First-principles data

Task: estimate the LDA result for polar o-ZrO$_{2}$ with 3.12% of the cations replaced by Zn and 1.56% of the O sites left vacant as compensation ((111) film at 0% biaxial strain, one quasi-random Zr31ZnO63 cell) (remark: not checked against measurements).
Answer: calculated band gap (counting any defect levels) 3.4 eV

Q: What does scalar-relativistic r²SCAN give for an isolated pair of neutral F and Ti atoms (lowest electronic state found, classical scattering by the repulsive part of the potential, F striking Ti at rest, by laboratory energy) (remark: not checked against measurements)?
A: The nuclear stopping cross section at 140 eV is 123 eV Å², the nuclear stopping cross section at 419 eV is 214 eV Å², the nuclear stopping cross section at 1397 eV is 349 eV Å² and the nuclear stopping cross section at 4191 eV is 434 eV Å².

Q: What does HSE06 give for interstitial Li in rutile SnO2 in P42/mnm (in the lowest form on its migration path) (remark: not checked against measurements)?
A: The P$_{min}$ (q = +1, E$_{F}$ at VBM), lowest principal value of the elastic dipole tensor P$_{ij}$ (P > 0 for expansion) is 2.0 eV, the intermediate principal value of the elastic dipole tensor (positive = expansive) for charge state +1, Fermi level at the VBM is 6.1 eV and the elastic dipole tensor, max. principal value (q = +1, E$_{F}$ at VBM, > 0 for expansion) is 6.1 eV.

Task: estimate the optB88-vdW//rev-vdW-DF2 result for the reaction AlH2(Cp)* → AlH2* + (Cp)* on Al-terminated RuAl(100) (remark: this method puts whole depositions too far uphill).
Answer: ΔE$_{r}$ (each adsorbed species calculated separately) 0.17 eV

Task: estimate the r²SCAN ΔSCF result for a Li-for-Zn substitution complexed with a Sn-for-Zn substitution in ZnO (charge +1, atom: Li with 4 O at 1.91 to 2.07 Å, part of the defect) (remark: such values missed their lab check, which had only other elements).
Answer: Li 1s XPS chemical shift vs. Li on the Zn site (q = -1) 1.03 eV, initial-state contribution to the Li 1s core-level shift relative to substitutional Li on the Zn site in charge state -1 1.03 eV and core-hole screening contribution to the Li 1s binding-energy shift with respect to substitutional Li_Zn with charge -1 0.00 eV

Task: estimate the LAK on r²SCAN geometries result for an O atom (bonded to 2 In and 2 Zn; 3.83 Å from the defect) at an O vacancy holding two H (charge +2; as one H on metal and a hydroxyl; the missing O was bonded to 3 In; nearest metals In at 2.1 Å, In at 2.2 Å, In at 2.9 Å, Zn at 3.5 Å and In at 3.6 Å) in amorphous indium zinc oxide with an atomic In:Zn ratio of 1:5 (remark: such values missed their lab check; a learned potential made the glass; the sign means little, as η is near 1).
Answer: NQCC C_Q for ¹⁷O -3.03 MHz

Q: What does binary-encounter-Bethe (BEB) theory on Hartree-Fock orbitals with an ωB97M-V threshold give for gaseous TiCl(OMe) (name: chloro(methoxo)titanium) (remark: not checked against measurements; Hartree-Fock's electronic state may differ from DFT's)?
A: The total electron-impact ionization cross section at the peak is 11.1 Å² and the electron energy E$_{max}$ at peak ionization cross section is 77 eV.

Task: estimate the r²SCAN on HSE06 geometries result for a native Si interstitial in β-Si$_{3}$N$_{4}$ (charge +1, spin 1/2, about S6 symmetry, nucleus: N with 3 Si at 1.75 to 1.77 Å, 2.52 Å from the atom with the most spin, mean of 6 alike).
Answer: ¹⁴N nuclear quadrupole coupling constant -1.74 MHz and Voronoi spin population of the atom 0.024 electrons

Task: estimate the r2SCAN result for heavily aluminum-doped Si$_{3}$Ge (P-4m2) with 12.5% germanium-site substitution (1.5×10²¹ cm⁻³) (ordered alloy, periodic array of neutral dopants, at the undoped r2SCAN lattice, no spin-orbit coupling) (remark: not checked against measurements).
Answer: dopant-induced shift of the lowest CBM sublevel 0.128 eV, Bloch spectral weight of the lowest-lying level of the split CB edge 90 %, doping-induced shift of the second-lowest level of the split conduction band edge 0.436 eV and spectral weight of the second-lowest level formed by splitting of the conduction band edge E$_{c}$ 7 %

Task: estimate the PBE0-D3(BJ)//ωB97X-D3(BJ) result for the gas-phase dissociative ionization e⁻ + AlMe(AsH3) → Al(AsH3) + CH3⁺ + 2 e⁻ (remark: not checked against measurements).
Answer: reaction threshold energy from thermochemistry at 0 K 12.73 eV

Q: What does LAK on r²SCAN geometries give for an O atom (bonded to 2 Ga and 1 Zn at 1.87 to 1.91 Å) in amorphous mixed oxide of indium, gallium and zinc in the atomic proportions 1:2:1 (defect-free, quenched sample 2) (remark: such values missed their lab check; a learned potential made the glass)?
A: The NQCC C_Q for ¹⁷O is 4.90 MHz.

Q: What does HSE06 on r²SCAN geometries give for an O atom (bonded to 3 In and 1 Zn; 3.36 Å from the defect) at an O vacancy (charge +2; the missing O was bonded to 3 In and 1 Zn; nearest metals In at 2.4 Å, Zn at 2.5 Å, In at 2.6 Å, In at 2.6 Å and In at 3.4 Å) in amorphous mixed oxide of indium, gallium and zinc in the atomic proportions 2:1:1 (remark: such values missed their lab check; a learned potential made the glass)?
A: The NQCC C_Q for ¹⁷O is -3.14 MHz.

Task: estimate the PBE0-D3(BJ) result for gaseous NbF5(PH3).
Answer: permanent dipole moment 3.92 D, HOMO energy, E$_{HOMO}$ -9.43 eV, calculated HOMO–LUMO gap 6.80 eV, zero-point energy (ZPE) 99.5 kJ mol⁻¹, molar entropy under standard conditions of pressure, 298 K 414 J/(mol K) and harmonic frequency of the mode with the highest IR intensity 681 cm^-1

Task: estimate the transition-state theory on rev-vdW-DF2//r²SCAN+rVV10 result for the reaction H* + H* → H2(g) (recombinative desorption) at two bonded surface atoms (Al-H and N-H) on otherwise bare AlN(11$\bar{2}$0) (1.07 nm² cell) (remark: r2SCAN+rVV10 missed its lab check on barriers).
Answer: base-10 logarithm of the barrier-crossing rate constant in s⁻¹ at 1100 °C 7.9, base-10 logarithm of the barrier-crossing rate constant in s⁻¹ at 1350 °C 8.7 and base-10 logarithm of the barrier-crossing rate constant in s⁻¹ at 1600 °C 9.3

Task: estimate the PBEsol ΔSCF on r²SCAN+rVV10 geometries result for an S atom (in CH3O3S, which has no bond to the surface; bonded to 3 O and C; accepting an H bond from O) of reacted MeSO3H (split into CH3O3S (with no bond to the surface) and H (on O)) on hydroxylated α-Al$_{2}$O$_{3}$(0001) (15.3 bridging OH/nm²) (coverage 0.73 per nm²) (remark: not checked against measurements; other products may be lower).
Answer: S 2p3/2 binding energy shift with respect to S bound to 3 O and one C in gaseous methanesulfonic acid -2.49 eV

Q: What does RPBE give for GeH$_{4}$ on a (2×2)-O overlayer at hcp hollows on Ru(0001), θ_O = 1/4 ML (coverage 0.99 per nm², reacted: split into GeH3 (on Ru) and H (on Ru), 1 Ge-H bond opened)?
A: The shortest interfacial Ge-Ru bond, adsorbate Ge to substrate Ru is 2.54 Å.

Task: estimate the r²SCAN+rVV10 result for one Sn atom on a free-standing 1H-MoTe$_{2}$ monolayer with a top-bottom Te vacancy pair at the closest possible separation (where it lands) (remark: this method missed its lab check).
Answer: atom–sheet distance, measured from the sheet's mid-plane 2.38 Å

Task: estimate the ωB97M-V/SMD//B3LYP-D4 result for the aqueous cleavage of the Si-N bond of Si(NHSiH3)(OH)2-NHSiH3 (a cluster model of silicon nitride) by HF with H3O⁺ (3 further explicit waters, etchant at 1 mol/L, its parts already together, associative path) (remark: this method missed its lab check; rough, as its top isn't a saddle; ωB97M-V's Si-N barriers are far below those from measured etch rates).
Answer: ΔG‡ at 25 °C (maximum rise in G from the reactants or any prior minimum) 37.5 kJ mol⁻¹ and log₁₀(k$_{TST}$/s⁻¹) per bond (25 °C, [preassociated etchant] = 1 M) 6.2

Task: estimate the harmonic transition-state theory on r²SCAN+rVV10//rev-vdW-DF2 result for the dissociation step *CH$_{2}$NH → *CH$_{2}$ + *NH on the (100) facet of CoSi terminated by both Co and Si (remark: the same calculation in rev-vdW-DF2 missed its lab check on barriers; the energy of spin polarization is rev-vdW-DF2's; the slab's lower magnetic state isn't used).
Answer: log10 of the forward rate constant in s⁻¹ at 200 °C -1.8, log10 of the forward rate constant in s⁻¹ at 300 °C 0.9, log10 of the forward rate constant in s⁻¹ at 400 °C 2.8, log10 of the reverse rate constant in s⁻¹ at 300 °C, per site at unit coverages 3.1 and log10 of the reactive uptake coefficient per gas-surface collision at T = 300 °C 0.0

Q: What does ωB97M-V/SMD//B3LYP-D4 with no outer waters give for Fe(NO$_{3}$)(H$_{2}$O)$_{5}$²⁺ (aq) (pentagonal bipyramidal, sextet, ligand bound by 2 O; ligand, in any protonation state: nitrate)?
A: The IAO partial charge of Fe is 1.95 e, the partial charge of the coordinated NO$_{3}$ group in the intrinsic atomic orbital basis is -0.68 e, the average intrinsic atomic orbital (IAO) charge per coordinated water molecule is 0.15 e, the IAO charge on the most positive H is 0.457 e and the electron spin population at the iron centre is 4.36.

Task: estimate the RPBE//rev-vdW-DF2 result for the reaction MoCp2Cl2* + Si(CH3)3* → MoCp2Cl* + SiCl(CH3)3* on Mo(110) (remark: this method puts whole depositions too far uphill).
Answer: ΔE$_{r}$ (each adsorbed species calculated separately) -1.52 eV

Task: estimate the ωB97M-V//ωB97X-D3(BJ) result for the reaction SnCl$_{4}$(OH$_{2}$)⁺(g) → SnCl$_{4}$(g) + H$_{2}$O⁺(g) (remark: not checked against measurements).
Answer: fragmentation energy at 0 K 2.46 eV

Task: estimate the ωB97M-V//PBE0-D3(BJ) result for the gas-phase reaction YMe3 + H2O → YMe2(OH) + CH4 (remark: not checked against measurements).
Answer: ΔH$_{rxn}$ at 298 K -201.7 kJ mol⁻¹, reaction Gibbs free energy at 298 K and 1 bar -202 kJ mol⁻¹, reaction Gibbs free energy at 500 K and 1 bar -202 kJ mol⁻¹ and reaction Gibbs free energy at 700 K and 1 bar -202 kJ mol⁻¹

Task: estimate the r²SCAN + T-matrix and Boltzmann transport result for Cu in an interstitial position in Ge (charge +1, no free-carrier scattering) (remark: this method missed its lab check on dopants that give free carriers; rough, as an atom is too loosely held to be harmonic).
Answer: defect density threshold for 10% suppression of κ$_{ph}$ at room temperature 2.2e+19 cm^-3 and defect density threshold for 50% suppression of κ$_{ph}$ at room temperature 3.9e+20 cm^-3

Q: What does r²SCAN+rVV10 give for the reaction Zn(OCH3)* + Cl* → Zn vacancy + ZnCl(OCH3)(g) at a top Zn atom (originally bonded to 4 Cl) on δ-ZnCl$_{2}$ cut to expose its (100) plane (1.82 nm² cell) (remark: not checked against measurements)?
A: The energy required for desorption of the etch product is 3.05 eV.

Q: What does rev-vdW-DF2//r²SCAN+rVV10 give for the reaction SiH2Cl2(g) → SiH2Cl* + Cl* (dissociative adsorption) at the two atoms of the upper terrace's last dimer (bare Si and bare Si) on otherwise hydrogen-terminated Si(001) 2x1 surface with rebonded SB-type steps (4.73 nm² cell) (remark: not checked against measurements)?
A: The adsorption energy of the reactant before it reacts (negative values mean binding) is -0.32 eV and the ΔE$_{rxn}$ from the separated reactants to the product is -2.15 eV.

Task: estimate the LDA result for Ca-Si co-doped h-BN-like AlN (8.33% Ca, 8.33% Si of cation sites), constrained to be planar (clamped to the wurtzite phase's (0001) plane at +1% biaxial strain, one quasi-random Al40Ca4Si4N48 cell) (remark: not checked against measurements).
Answer: a-axis length 3.155 Å and c-axis lattice parameter 4.357 Å

Q: What does ωB97M-V//ωB97X-D3(BJ) give for the gas-phase dissociation SiCpH⁺ → SiCp⁺ + H (remark: not checked against measurements)?
A: The fragmentation energy at 0 K is 0.51 eV.

Task: estimate the r²SCAN-D4//ωB97X-D3(BJ) result for the gas-phase dissociative electron attachment e⁻ + Ir(iPr-amd) → Ir + iPr-amd⁻ (iPr-amd: N,N'-diisopropylacetamidinato) (remark: not checked against measurements; includes a large, rough spin-orbit shift).
Answer: reaction threshold energy from thermochemistry at 0 K 1.41 eV

Task: estimate the PBE0-D3(BJ)//ωB97X-D3(BJ) result for the gas-phase dissociative electron attachment e⁻ + TaCl2(OEt) → TaCl2⁻ + OEt (remark: not checked against measurements; a ground state's spin is unsure; a structure keeps a stray imaginary mode).
Answer: reaction threshold energy from thermochemistry at 0 K 3.49 eV

Q: What does rev-vdW-DF2 on r²SCAN+rVV10 geometries give for one Ag atom on free-standing monolayer 1H-WS2 with two S vacancies, one in each face and as close as they can be (remark: not checked against measurements)?
A: The cross-layer diffusion barrier starting at the landing site is 5.08 eV.

Q: What does ωB97M-V//PBE0-D3(BJ) give for the gas-phase reaction Al(dmap)Cl2 → Al(CH3NCH2CH(CH3)O)Cl2 + CH3 (dmap: 1-dimethylamino-2-propoxide) (remark: not checked against measurements)?
A: The Δ$_{r}$H(298 K) is 334.9 kJ mol⁻¹.